Computed values

HSE06 on r²SCAN+rVV10 geometries run on polar orthorhombic HfO2 (space group 29) with cation-site Sc at 6.25% and compensating O vacancies on 1.56% of the O sublattice, lattice-matched to the polar phase's (001) plane under 0% biaxial strain, own minimum-energy orientation, cation disorder from a single Hf30Sc2O63 SQS (remark: not checked against measurements) finished: total energy relative to the ferroelectric orthorhombic (Pca2_1) film = 0.0 meV per formula unit
r²SCAN+rVV10 run on polar orthorhombic (Pca21) ZrO2, clamped to the polar phase's (011) plane at -3% biaxial strain, in its own lowest orientation (remark: not checked against measurements) finished: total energy relative to the ferroelectric orthorhombic (Pca2_1) film = 0.0 meV per formula unit
LDA run on t-HfO2:Be (P42/nmc) with 3.12% Be on the cation sublattice and 1.56% charge-compensating V_O on the O sublattice, lattice-matched to the polar phase's (111) plane under +2% biaxial strain, own minimum-energy orientation, cation disorder from a single Hf31BeO63 SQS (remark: the same calculation in r2SCAN+rVV10 missed its lab check; the tetragonal cell is distorted, and is tetragonal only on average) finished: total energy relative to the ferroelectric orthorhombic (Pca2_1) film = -2.5 meV per formula unit
PBEsol run on polar orthorhombic HfO2 (space group 29) with cation-site La at 12.5% and compensating O vacancies on 3.12% of the O sublattice, lattice-matched to the polar phase's (001) plane under +2% biaxial strain, own minimum-energy orientation, cation disorder from a single Hf28La4O62 SQS (remark: not checked against measurements; the polar phase is strongly distorted) finished: total energy relative to the ferroelectric orthorhombic (Pca2_1) film = -12.4 meV per formula unit
PBEsol run on N-doped Pca2₁ ZrO2 with N substituting on 3.12% of the anion sublattice and compensating O vacancies on 1.56% of O sites, epitaxially matched to polar-phase (111) at +2% in-plane biaxial strain, oriented to minimize its own energy, Zr32O61N2 cell (remark: not checked against measurements) finished: total energy relative to the ferroelectric orthorhombic (Pca2_1) film = 0.0 meV per formula unit
r²SCAN+rVV10 run on t-Hf0.5Zr0.5O2:Sr (P42/nmc) with 3.12% Sr on the cation sublattice and 1.56% charge-compensating V_O on the O sublattice, lattice-matched to the polar phase's (111) plane under +1% biaxial strain, own minimum-energy orientation, cation disorder from a single Zr16Hf15SrO63 SQS (remark: this method missed its lab check) finished: total energy relative to the ferroelectric orthorhombic (Pca2_1) film = 32.9 meV per formula unit
r2SCAN run on t-HfO2:Y (P42/nmc) with 6.25% Y on the cation sublattice and 1.56% charge-compensating V_O on the O sublattice, lattice-matched to the polar phase's (111) plane under 0% biaxial strain, own minimum-energy orientation, cation disorder from a single Hf30Y2O63 SQS (remark: the same calculation in r2SCAN+rVV10 missed its lab check) finished: total energy relative to the ferroelectric orthorhombic (Pca2_1) film = 41.5 meV per formula unit
LDA run on antipolar orthorhombic Pbca HfO2 with an aluminum cation fraction of 12.5% and a compensating oxygen-vacancy concentration of 3.12% of O sites, lattice-matched to the polar phase's (001) plane under +2% biaxial strain, own minimum-energy orientation, cation disorder from a single Hf28Al4O62 SQS (remark: not checked against measurements; a more distorted form of the stress-free polar phase is lower) finished: total energy relative to the ferroelectric orthorhombic (Pca2_1) film = 7.2 meV per formula unit
HSE06 on r²SCAN+rVV10 geometries run on antipolar orthorhombic (Pbca) HfO2 with Ca on 6.25% of the cation sites and compensating vacancies on 3.12% of the O sites, clamped to the polar phase's (111) plane at -2% biaxial strain, in its own lowest orientation, one quasi-random Hf30Ca2O62 cell (remark: not checked against measurements) finished: total energy relative to the ferroelectric orthorhombic (Pca2_1) film = -24.8 meV per formula unit
r²SCAN+rVV10 run on t-HfO2:Sc (P42/nmc) with 12.5% Sc on the cation sublattice and 3.12% charge-compensating V_O on the O sublattice, lattice-matched to the polar phase's (001) plane under -2% biaxial strain, own minimum-energy orientation, cation disorder from a single Hf28Sc4O62 SQS (remark: this method missed its lab check) finished: total energy relative to the ferroelectric orthorhombic (Pca2_1) film = 0.4 meV per formula unit
PBEsol run on antipolar orthorhombic Pbca Hf0.5Zr0.5O2, lattice-matched to the polar phase's (011) plane under -3% biaxial strain, own minimum-energy orientation, cation disorder from a single Hf16Zr16O64 SQS (remark: not checked against measurements) finished: total energy relative to the ferroelectric orthorhombic (Pca2_1) film = -16.4 meV per formula unit
PBEsol run on polar orthorhombic HfO2 (space group Pca2_1) with 6.25% of the cations replaced by Y and 6.25% by Ta, lattice-matched to the polar phase's (001) plane under 0% biaxial strain, own minimum-energy orientation, cation disorder from a single Hf28Y2Ta2O64 SQS (remark: not checked against measurements) finished: total energy relative to the ferroelectric orthorhombic (Pca2_1) film = 0.0 meV per formula unit
LDA run on t-Hf0.5Zr0.5O2:Ba (P42/nmc) with 3.12% Ba on the cation sublattice and 1.56% charge-compensating V_O on the O sublattice, lattice-matched to the polar phase's (111) plane under 0% biaxial strain, own minimum-energy orientation, cation disorder from a single Zr16Hf15BaO63 SQS (remark: the same calculation in r2SCAN+rVV10 missed its lab check; the tetragonal cell is distorted, and is tetragonal only on average) finished: total energy relative to the ferroelectric orthorhombic (Pca2_1) film = 27.5 meV per formula unit
PBEsol run on polar orthorhombic (Pca21) ZrO2 with Er on 6.25% of the cation sites and compensating vacancies on 1.56% of the O sites, clamped to the polar phase's (111) plane at 0% biaxial strain, in its own lowest orientation, one quasi-random Zr30Er2O63 cell (remark: not checked against measurements) finished: total energy relative to the ferroelectric orthorhombic (Pca2_1) film = 0.0 meV per formula unit
HSE06 on r²SCAN+rVV10 geometries run on antipolar Pbca phase of ZrO2 with uncompensated oxygen vacancies at 1.56% of the oxygen sites, epitaxially matched to polar-phase (001) at 0% in-plane biaxial strain, oriented to minimize its own energy, Zr32O63 cell (remark: not checked against measurements) finished: total energy relative to the ferroelectric orthorhombic (Pca2_1) film = -8.3 meV per formula unit
LDA run on polar orthorhombic (Pca21) HfO2 with Ce on 12.5% of the cation sites, lattice-matched to the polar phase's (001) plane under +2% biaxial strain, own minimum-energy orientation, cation disorder from a single Hf28Ce4O64 SQS (remark: not checked against measurements) finished: total energy relative to the ferroelectric orthorhombic (Pca2_1) film = -12.4 meV per formula unit
r2SCAN run on polar orthorhombic HfO2 (space group 29) with cation-site La at 6.25% and compensating O vacancies on 1.56% of the O sublattice, lattice-matched to the polar phase's (111) plane under -2% biaxial strain, own minimum-energy orientation, cation disorder from a single Hf30La2O63 SQS (remark: not checked against measurements) finished: total energy relative to the ferroelectric orthorhombic (Pca2_1) film = -0.7 meV per formula unit
HSE06 on r²SCAN+rVV10 geometries run on vacancy-compensated Sc-doped Hf0.5Zr0.5O2 (monoclinic, P21/c) with 12.5% Sc on cation sites and 3.12% vacancies on O sites, lattice-matched to the polar phase's (001) plane under 0% biaxial strain, own minimum-energy orientation, cation disorder from a single Hf14Zr14Sc4O62 SQS (remark: not checked against measurements) finished: total energy relative to the ferroelectric orthorhombic (Pca2_1) film = -47.8 meV per formula unit
PBEsol run on antipolar orthorhombic Pbca ZrO2 with a lanthanum cation fraction of 12.5% and a compensating oxygen-vacancy concentration of 3.12% of O sites, lattice-matched to the polar phase's (001) plane under +2% biaxial strain, own minimum-energy orientation, cation disorder from a single Zr28La4O62 SQS (remark: not checked against measurements; the polar phase is strongly distorted) finished: total energy relative to the ferroelectric orthorhombic (Pca2_1) film = -9.5 meV per formula unit
LDA run on tetragonal (P42/nmc) ZrO2 with Ce on 12.5% of the cation sites, clamped to the polar phase's (001) plane at 0% biaxial strain, in its own lowest orientation, one quasi-random Zr28Ce4O64 cell (remark: the same calculation in r2SCAN+rVV10 missed its lab check) finished: total energy relative to the ferroelectric orthorhombic (Pca2_1) film = -2.4 meV per formula unit
HSE06 on r²SCAN+rVV10 geometries run on vacancy-compensated Gd-doped Hf0.5Zr0.5O2 (monoclinic, P21/c) with 12.5% Gd on cation sites and 3.12% vacancies on O sites, lattice-matched to the polar phase's (001) plane under +2% biaxial strain, own minimum-energy orientation, cation disorder from a single Hf14Zr14Gd4O62 SQS (remark: not checked against measurements) finished: total energy relative to the ferroelectric orthorhombic (Pca2_1) film = -62.2 meV per formula unit
HSE06 on r²SCAN+rVV10 geometries run on polar orthorhombic (Pca21) ZrO2 with Ga on 6.25% of the cation sites and compensating vacancies on 1.56% of the O sites, clamped to the polar phase's (111) plane at +3% biaxial strain, in its own lowest orientation, one quasi-random Zr30Ga2O63 cell (remark: not checked against measurements; the polar phase is strongly distorted; the best-oriented polar phase is strongly distorted) finished: total energy relative to the ferroelectric orthorhombic (Pca2_1) film = 0.0 meV per formula unit
r²SCAN+rVV10 run on P21/c monoclinic phase of Hf0.5Zr0.5O2 with N dopants at 3.12% of anion sites and charge-neutralizing O vacancies at 1.56% of sites, lattice-matched to the polar phase's (001) plane under -2% biaxial strain, own minimum-energy orientation, cation disorder from a single Hf16Zr16O61N2 SQS (remark: not checked against measurements) finished: total energy relative to the ferroelectric orthorhombic (Pca2_1) film = -37.1 meV per formula unit
r²SCAN+rVV10 run on antipolar orthorhombic Pbca HfO2 with a barium cation fraction of 6.25% and a compensating oxygen-vacancy concentration of 3.12% of O sites, lattice-matched to the polar phase's (001) plane under +2% biaxial strain, own minimum-energy orientation, cation disorder from a single Hf30Ba2O62 SQS (remark: not checked against measurements) finished: total energy relative to the ferroelectric orthorhombic (Pca2_1) film = -42.4 meV per formula unit
r²SCAN+rVV10 run on antipolar orthorhombic (Pbca) ZrO2 with Lu on 6.25% of the cation sites and compensating vacancies on 1.56% of the O sites, clamped to the polar phase's (111) plane at +2% biaxial strain, in its own lowest orientation, one quasi-random Zr30Lu2O63 cell (remark: not checked against measurements) finished: total energy relative to the ferroelectric orthorhombic (Pca2_1) film = -3.4 meV per formula unit
r²SCAN+rVV10 run on antipolar orthorhombic Pbca Hf0.5Zr0.5O2 with a lanthanum cation fraction of 12.5% and a compensating oxygen-vacancy concentration of 3.12% of O sites, lattice-matched to the polar phase's (001) plane under 0% biaxial strain, own minimum-energy orientation, cation disorder from a single Hf14Zr14La4O62 SQS (remark: not checked against measurements) finished: total energy relative to the ferroelectric orthorhombic (Pca2_1) film = 1.5 meV per formula unit
r²SCAN+rVV10 run on monoclinic (P21/c) HfO2 with Gd on 6.25% of the cation sites and compensating vacancies on 1.56% of the O sites, clamped to the polar phase's (001) plane at +1% biaxial strain, in its own lowest orientation, one quasi-random Hf30Gd2O63 cell (remark: not checked against measurements) finished: total energy relative to the ferroelectric orthorhombic (Pca2_1) film = -25.8 meV per formula unit